- gas-phase dissociative electron attachment e⁻ + c-C4H7F → C4H7⁻ (SMILES [CH]1CCC1) + F, parent molecule: fluorocyclobutane: ωB97M-V//ωB97X-D3(BJ) (remark: not checked against measurements) Eth (thermochemical, 0 K) 5.11 eV